DFT results

K3Ca2SbO6 (Fddd) (-1.2% uniaxial deformation along [010]) was studied in MACE-MPA-0+D3(BJ) (machine-learned potential), where its energy relative to the unstrained cell equals 0.863 meV/atom and its uniaxial stress, positive in tension equals -1.565 GPa. ordered Sn0.125Si0.875 (P3m1) (+3.6% uniaxial deformation along [0001]) was studied in MACE-MPA-0 (machine-learned potential), where its energy relative to the unstrained cell equals 12.82 meV/atom and its uniaxial stress, positive in tension equals 4.998 GPa. Within Stillinger-Weber (force field), ordered Hg0.5Zn0.5Se (P3m1) (+1.2% uniaxial deformation along [1-100]) is found to have an energy relative to the unstrained cell of 0.820 meV/atom and a uniaxial stress, positive in tension of 0.884 GPa. MoZrSe4 (P-6m2) (biaxial ε_∥ = -1%, (0001) plane) was studied in rev-vdW-DF2, where its energy relative to the unstrained cell equals 2.686 meV/atom and its mean in-plane stress, positive in tension equals -1.838 GPa. Ba2CuWO6 (Fm-3m) ([110]–[001] shear strain: +3.6%) was studied in PET-OMat-S (machine-learned potential), where its energy relative to the unstrained cell equals 4.301 meV/atom and its shear stress equals 2.758 GPa. Ag2NiSn (F-43m) (-1.5% uniaxial strain along [001]) was studied in PET-MAD-S 1.6 (machine-learned potential), where its energy relative to the unstrained cell equals 0.011 meV/atom and its uniaxial stress, positive in tension equals -0.013 GPa. MnFeNi6 (P4/mmm) (biaxial ε_∥ = +1.2%, (110) plane) was studied in MEAM (force field), where its energy relative to the unstrained cell equals 3.317 meV/atom and its mean in-plane stress, positive in tension equals 3.868 GPa. Within DFT (r2SCAN), Mo3InTe3 (P63/m) (+2% uniaxial deformation along [11-20]) is found to have an energy relative to the unstrained cell of 0.944 meV/atom and a uniaxial stress, positive in tension of 0.541 GPa. Within DFT (PBE), sinoite (disilicon dinitride oxide) (-1% uniaxial deformation along [100]) is found to have an energy relative to the unstrained cell of 1.109 meV/atom and a uniaxial stress, positive in tension of -2.740 GPa. Al2Cu (I4/mmm) (-1% uniaxial deformation along [100]) was studied in DFT (PBE) (remark: doubtful), where its energy relative to the unstrained cell equals 0.585 meV/atom. Within DFT (PBEsol), Al4NPAs2 (Cm) (biaxial ε_∥ = -3%, (001) plane) is found to have an energy relative to the unstrained cell of 14.68 meV/atom and a mean in-plane stress, positive in tension of -4.321 GPa. Within SevenNet-0 (machine-learned potential), Au3CdSn (P3m1) (+1.2% shear strain between [11-20] and [0001]) is found to have an energy relative to the unstrained cell of 0.011 meV/atom and a shear stress of 0.024 GPa. Within DFT-LDA, ordered Ta1.5Nb0.5O5 (Pm) (ε_biax = +3.6% in the (001) plane, all other strains zero) is found to have an energy relative to the unstrained cell of 6.845 meV/atom and a mean in-plane stress, positive in tension of 1.568 GPa. Within DFT (PBEsol), Cu4BiAs3S4 (Pm) (biaxial ε_∥ = -1.6%, (001) plane) is found to have an energy relative to the unstrained cell of 3.871 meV/atom and a mean in-plane stress, positive in tension of -1.800 GPa. Within DFT (PBEsol), In2Ga5N7 (I-4m2) (-1.6% biaxial strain in the (001) plane) is found to have an energy relative to the unstrained cell of 4.610 meV/atom and a mean in-plane stress, positive in tension of -3.668 GPa. LiBeP (P4/nmm) (+1.5% biaxial strain in the (001) plane, other dimensions held) was studied in PET-OMAD-S (machine-learned potential), where its energy relative to the unstrained cell equals 3.047 meV/atom and its mean in-plane stress, positive in tension equals 2.561 GPa. Within PET-MAD-S 1.6 (machine-learned potential), ordered KTa0.5Nb0.5O3 (Pm) (biaxial ε_∥ = -0.75%, (001) plane) is found to have an energy relative to the unstrained cell of 0.978 meV/atom and a mean in-plane stress, positive in tension of -1.648 GPa. PbSn4S5 (I4/mmm) (+2% uniaxial strain along [001], other dimensions held) was studied in MACE-MPA-0 (machine-learned potential), where its energy relative to the unstrained cell equals 3.257 meV/atom and its uniaxial stress, positive in tension equals 1.863 GPa. Co2HfSi2 (I4/mmm) (biaxial ε_∥ = -1.5%, (001) plane) was studied in MACE-MPA-0 (machine-learned potential), where its energy relative to the unstrained cell equals 4.999 meV/atom and its mean in-plane stress, positive in tension equals -4.059 GPa. Within DFT (PBE), cubic argentous oxide (Pn-3m) ([001]–[110] shear strain: +3.6%) is found to have an energy relative to the unstrained cell of 0.055 meV/atom and a shear stress of 0.043 GPa. Within DFT (PBEsol), a 2D sheet of molybdenum diselenide (in-plane ε_xx = ε_yy = -0.5%) is found to have an energy relative to the unstrained cell of 0.850 meV/atom and a mean in-plane stress, positive in tension of -0.735 N/m. LaYAl2O6 (I-42m) (biaxial ε_∥ = -2%, (001) plane) was studied in DFT (PBE), where its energy relative to the unstrained cell equals 9.335 meV/atom and its mean in-plane stress, positive in tension equals -7.001 GPa. ordered Cd0.5Zn0.5Sn2O5 (Amm2) (biaxial ε_∥ = +2%, (010) plane) was studied in MACE-MPA-0 (machine-learned potential), where its energy relative to the unstrained cell equals 7.033 meV/atom and its mean in-plane stress, positive in tension equals 3.940 GPa. Within rigid-ion Morse (force field), ordered BaZr0.5Ti0.5O3 (P4/mmm) (uniaxial ε_[100] = +2.4%, ε_⊥ = 0) is found to have an energy relative to the unstrained cell of 7.289 meV/atom and a uniaxial stress, positive in tension of 6.883 GPa. Within PET-MAD-S 1.6 (machine-learned potential), sodium metasilicate (Cmc21) (biaxial ε_∥ = -1.2%, (010) plane) is found to have an energy relative to the unstrained cell of 1.392 meV/atom and a mean in-plane stress, positive in tension of -1.486 GPa. A 2D sheet of SnSb2S2Te2 (in-plane ε_xx = ε_yy = -1%) was studied in DFT (PBEsol), where its energy relative to the unstrained cell equals 1.492 meV/atom and its mean in-plane stress, positive in tension equals -1.119 N/m. Na2PtH4 (I4/mmm) (biaxial ε_∥ = +1.5%, (100) plane) was studied in PET-OMAD-S (machine-learned potential), where its energy relative to the unstrained cell equals 0.950 meV/atom and its mean in-plane stress, positive in tension equals 0.759 GPa. Within PET-OMat-S (machine-learned potential), RuSbAs (Pmn21) (biaxial ε_∥ = -2%, (010) plane) is found to have an energy relative to the unstrained cell of 13.55 meV/atom and a mean in-plane stress, positive in tension of -5.747 GPa. SrNbSbS6 (P312) (+3% uniaxial deformation along [0001]) was studied in optB86b-vdW, where its energy relative to the unstrained cell equals 1.990 meV/atom and its uniaxial stress, positive in tension equals 0.938 GPa. K3RbSeTe4 (Imm2) (-0.5% biaxial strain in the (001) plane) was studied in DFT (PBE), where its energy relative to the unstrained cell equals 0.326 meV/atom and its mean in-plane stress, positive in tension equals -0.131 GPa. WTiO4 (Cmmm) (+3% biaxial strain in the (010) plane, other dimensions held) was studied in DFT (r2SCAN) (remark: doubtful), where its energy relative to the unstrained cell equals 38.76 meV/atom. Within PET-MAD-S 1.6 (machine-learned potential), a sheet of HfPtS4 (+1.5% biaxial strain in its plane) is found to have an energy relative to the unstrained cell of 3.887 meV/atom and a mean in-plane stress, positive in tension of 1.121 N/m.